- CdGeTe4Tl2 in #121, uniaxial strain ε = +2% along [001]: GGA-PBEsol mean lateral strain ε_lat -0.609 %
- Na2NbO6Ta in #123, uniaxial strain ε = +2.4% along [110]: DFT-LDA mean lateral strain ε_lat -0.725 %
- Br10K3ORe2 in #139, uniaxial strain ε = -1% along [001]: GGA-PBEsol mean lateral strain ε_lat 0.418 %
- CNNb2 in #156, uniaxial strain ε = +3.6% along [1-100]: GGA-PBEsol mean lateral strain ε_lat -1.518 %
- AgCu7O4 in #166, uniaxial strain ε = -4.5% along [1-100]: GGA-PBE mean lateral strain ε_lat 2.190 %
- Co5Nb2NiTi2 in #123, uniaxial strain ε = +0.75% along [110]: GGA-PBE mean lateral strain ε_lat -0.239 %
- 1T-iron diiodide, uniaxial strain ε = -1% along [11-20]: r²SCAN+rVV10 mean lateral strain ε_lat 0.234 %
- AlIn2N4Sc in #99, uniaxial strain ε = +2.4% along [110]: GGA-PBE mean lateral strain ε_lat -0.693 %